Q: What does r2SCAN+rVV10, calibrated give for famatinite-type Cu3SbSe4 (element: Sb)?
A: The ¹²¹Sb isomer shift is -2.46 mm/s.